DFT results

At the OFR2 level, BaZn<sub>2</sub>GaP (space group I4mm) shows a N(E) within ~0.4 eV of E<sub>F</sub> of 0.188 states/eV per atom. According to MACE-MPA-0 (machine-learned potential), the (001) surface of LaBiO<sub>4</sub> (space group C2/c) (thickness t = 8.3 Å) has a specific surface energy of 0.8 J m⁻². At the DFT (PBEsol) level, a neutral Ru vacancy (14-fold site) in Ru3Ir2Cu2Al3 (space group P-1) (30-atom cell, from the pure elements) shows a defect formation enthalpy ΔH<sub>f</sub> of 1.1 eV. According to hybrid DFT (HSE06), a selenium-for-oxygen substitution (Se<sub>O</sub>) (site 3 of 3) in Ba<sub>2</sub>WO<sub>3</sub>F<sub>4</sub> (space group Cc) (site fraction 1/12) has a unit-cell parameter a of 11.97 Å, a unit cell dimension b of 9.424 Å, a c lattice constant of 7.458 Å, an average nearest-neighbor distance at the 2-coordinate dopant site of 2.486 Å and a volume change per atom of 5.761 %. According to MACE-MPA-0 (machine-learned potential), TiNbVIr (space group F-43m) has a ΔE<sub>f</sub> of -0.5 eV/atom. According to rev-vdW-DF2, a neutral gold vacancy (V<sub>Au</sub>) (10-fold site) in Au<sub>8</sub>CuSn<sub>2</sub> (space group Immm) (cell size N<sub>atoms</sub> = 33) has a N(E) within ~0.4 eV of E<sub>F</sub> of 0.332 states/eV per atom. According to DFT (PBEsol), the (110) surface of Pt<sub>3</sub>Cu<sub>2</sub> (space group P4/m) (thickness t = 8.6 Å) has a specific surface energy of 2.2 J m⁻². According to DFT (PBEsol), a neutral scandium vacancy (V<sub>Sc</sub>) (11-fold site) in Sc<sub>5</sub>Ge<sub>3</sub> (space group Fmmm) (Ge-rich limit, 32-atom supercell) has a defect formation enthalpy ΔH<sub>f</sub> of 0.9 eV. At the DFT (r2SCAN) level, FePtCu (space group Imm2) shows a N(E) within ~0.2 eV of E<sub>F</sub> of 0.470 states/eV per atom, an average Fermi velocity of 5.470 10⁵ m/s, a spin polarisation near the Fermi level of -41.56 % and a maximum local spin moment of 3.158 μ_B. At the mTASK level, a (001)-oriented slab of WAl (t<sub>film</sub> ≈ 12 Å, surface ∥ parent {100}_cubic, outermost Al → Pt) shows a vacuum work function of 4.7 eV. At the SOGGA level, the (100) surface of PdAgF4 (space group C2/m) (3.6 Å film) shows a N(E) within ~0.2 eV of E<sub>F</sub> of 0.306 states/eV per atom. At the DFT (PBEsol) level, Ga<sub>4</sub>N<sub>3</sub>P (space group Pm) shows a ΔE<sub>f</sub> of -0.4 eV/atom. At the HSE03 level, a free-standing 2D crystal of neodymium(III) bromide (space group Cmcm) (2-layer-thick film) shows an E<sub>vac</sub> − E<sub>VBM</sub> of 7.4 eV. According to MGGAC, a free-standing 2D crystal of ordered Hf<sub>0.25</sub>Zr<sub>0.5</sub>Ti<sub>0.25</sub>S<sub>2</sub> (space group Pm) (2-layer-thick film) has an EA of 5.8 eV. At the SOGGA level, Ta<sub>2</sub>Te<sub>2</sub>Se (space group Pm) (remark: doubtful: it includes the strain energy of another functional's geometry) shows a mixing energy relative to Ta<sub>2</sub>Se<sub>3</sub> and Ta<sub>2</sub>Te<sub>3</sub> in the P21/m structure of 29.39 meV atom⁻¹. According to PET-OMat-S (machine-learned potential), Ga3PAs2 (space group Pm) has an average volume per atom of 23 Å^3/atom. At the DFT (r2SCAN) level, Hf3TaMn4 (space group P4/mmm) (remark: doubtful) shows an elastic stiffness constant C<sub>44</sub> of 66.94 GPa, a Poisson's ratio (Hill) of 0.040, a polycrystalline P-wave velocity of 3.512 km s⁻¹, a polycrystalline transverse sound velocity of 2.431 km s⁻¹ and a Θ<sub>D</sub> (elastic) of 316.3 K. According to DFT (PBEsol), a gallium-for-lead substitution (Ga<sub>Pb</sub>) (site 2 of 4) in Pb<sub>4</sub>Cd<sub>2</sub>SnTe<sub>7</sub> (space group Cm) (site fraction 1/12) has a substitution energy E<sub>sub</sub> of 0.5 eV. According to SevenNet-0 (machine-learned potential), CaLaSe<sub>2</sub> (space group P4/mmm) has an elastic stiffness constant C<sub>44</sub> of 11.88 GPa and a Poisson's ratio (Hill) of 0.330. According to HISS, TaNi<sub>3</sub> (space group R-3m) has a computed band-gap energy of 0.0 eV. At the PBEsol+DMFT level, a beryllium-for-aluminum substitution (Be<sub>Al</sub>) in CsCl-type ruthenium monoaluminide (12.5% Be-doped) shows a maximum dynamically screened moment of a d shell in the paramagnetic state of 0.151 μ_B and a maximum equal-time d-shell moment of 1.417 μ_B. According to DFT (PBEsol), Au<sub>9</sub>Cu<sub>8</sub>Ag (space group C2/m) (middle dopant–dopant configuration) has a N(E) within ~0.4 eV of E<sub>F</sub> of 0.308 states/eV per atom and a pair interaction energy E<sub>int</sub> (negative values indicate attraction) of -0.062 eV. According to DFT (r2SCAN), the (100) surface of Rh<sub>4</sub>Ni<sub>5</sub> (space group I4/mmm) (thickness t = 11.6 Å) has a mean distance to the closest neighbouring atom of 2.497 Å, a z<sub>max</sub> − z<sub>min</sub> of the slab's atomic positions of 10.31 Å and a shortest interatomic distance of 2.359 Å. At the hybrid DFT (HSE06) level, a neutral boron vacancy (V<sub>B</sub>) (site 2 of 2) in Ga<sub>2</sub>BP<sub>3</sub> (space group P3m1) (cell size N<sub>atoms</sub> = 48) shows a computed HOMO-LUMO gap of 0.000 eV and a maximum local spin moment of 0.135 μ_B.